DFT results

formula  symmetry  system  method  remark  result
Ga2AlBN4  Cm  at 4.5 GPa  r2SCAN  doubtful  hole effective mass (harmonic mean over directions) 0.904 mₑ
trigonal Pb2SbBr  P3m1, no. 156  biaxially strained by +0.75% in the (0001) plane  GLLB-SC  doubtful  hole effective mass (harmonic mean over directions) 1.008 mₑ
TiGeO4  P-421m  -  PBE  -  hole effective mass (harmonic mean over directions) 1.734 mₑ
Zn4S3Te  Cm  -  TASK  doubtful  hole effective mass (harmonic mean over directions) 0.418 mₑ
trigonal Ga5Al3Se8  P3m1, no. 156  biaxially strained by +1% in the (0001) plane  r2SCAN+rVV10  -  hole effective mass (harmonic mean over directions) 0.392 mₑ
monoclinic Mg3CdZn4O8  Pm, no. 6  -  mBJ  -  hole effective mass (harmonic mean over directions) 1.542 mₑ
CdZnSe2  P3m1  on the lattice of CdZnS2  PBE  -  hole effective mass (harmonic mean over directions) 0.274 mₑ
cubic CsGeCl3  -  -  optB88-vdW  -  hole effective mass (harmonic mean over directions) 0.112 mₑ
trigonal NaBiSeTe  P3m1, no. 156  -  AM05  -  hole effective mass (harmonic mean over directions) 0.335 mₑ
MgCd2Te3  P3m1  -1.2% uniaxial strain along [11-20]  PBEsol  -  hole effective mass (harmonic mean over directions) 0.241 mₑ; E(ε) − E(0) 0.647 meV atom⁻¹; uniaxial normal stress (compression negative) -0.464 GPa
rhombohedral Mg2TiGeO6  R3, no. 146  biaxially strained by +0.5% in the (0001) plane  BLYP  -  hole effective mass (harmonic mean over directions) 1.758 mₑ
orthorhombic HfTiN2Cl2  Pmm2, no. 25  -  WC  doubtful  hole effective mass (harmonic mean over directions) 0.407 mₑ
GeSiS2Se2  C2  +1% uniaxial strain along [001]  PW91  doubtful  hole effective mass (harmonic mean over directions) 1.033 mₑ
WMo3S8  Pmm2  +1% biaxial strain in the (010) plane  rSCAN  -  hole effective mass (harmonic mean over directions) 0.695 mₑ
rhombohedral Li2TiTeO6  R3, no. 146  at the lattice parameters of Li2ZrTeO6  PBEsol  doubtful: two programs disagree under PBEsol  hole effective mass (harmonic mean over directions) 4.607 mₑ
HfTiO4  Pmmn  -  optB88-vdW  -  hole effective mass (harmonic mean over directions) 1.179 mₑ
monoclinic MgZn4O5  C2/m, no. 12  biaxially strained by -1.5% in the (001) plane  r2SCAN+D4  doubtful  hole effective mass (harmonic mean over directions) 0.878 mₑ
monoclinic Na6SnWO8  P2, no. 3  -  optB88-vdW  doubtful  hole effective mass (harmonic mean over directions) 2.646 mₑ
trigonal MgHgZn2S4  P3m1, no. 156  -  PBE  -  hole effective mass (harmonic mean over directions) 0.439 mₑ; Voigt–Reuss–Hill shear modulus 22.56 GPa; Young's modulus (Voigt–Reuss–Hill average) 60.14 GPa; elastic constant C11 89.64 GPa; elastic constant C12 45.17 GPa
rhombohedral GaAlO3  R32, no. 155  strained +1.5% in shear between [11-20] and [1-100]  PBEsol  doubtful  hole effective mass (harmonic mean over directions) 1.711 mₑ
h-BN  P63/mmc, no. 194  external pressure of 1.5 GPa  PBE  doubtful  hole effective mass (harmonic mean over directions) 0.919 mₑ
monoclinic Y2TaNbO8  P2, no. 3  -  vdW-DF2  -  hole effective mass (harmonic mean over directions) 1.868 mₑ
NaNbO3  Amm2  -3% uniaxial strain along [010]  PBEsol  doubtful  hole effective mass (harmonic mean over directions) 1.606 mₑ
rhombohedral Mg3Zn2O5  R-3m, no. 166  external pressure of 2 GPa  PBE  -  hole effective mass (harmonic mean over directions) 1.191 mₑ
orthorhombic Al5P4As  Imm2, no. 44  -  RPBE  -  hole effective mass (harmonic mean over directions) 0.452 mₑ
cubic GeSiO4  F-43m, no. 216  -  r2SCAN  doubtful  hole effective mass (harmonic mean over directions) 1.720 mₑ
monoclinic YSc2Al3N6  C2/m, no. 12  -  LDA  -  hole effective mass (harmonic mean over directions) 0.467 mₑ
rhombohedral Ga3AlN4  R-3m, no. 166  +1.5% (0001) biaxial strain, out-of-plane dimension fixed  PBE+D4  -  hole effective mass (harmonic mean over directions) 0.714 mₑ
ZnV2O6  C2  -  LAK  doubtful  hole effective mass (harmonic mean over directions) 2.936 mₑ
Pb2ZrTiO6  Fm-3m  -  PBE+U  -  hole effective mass (harmonic mean over directions) 0.481 mₑ
rhombohedral MgZn4S5  R3m, no. 160  external pressure of 16 GPa  mBJ  -  hole effective mass (harmonic mean over directions) 0.636 mₑ
orthorhombic B2NP  Cmm2, no. 35  external pressure of 1.5 GPa  PBE+D3(BJ)  doubtful: the gap is so narrow that the bands may be inverted  hole effective mass (harmonic mean over directions) 0.430 mₑ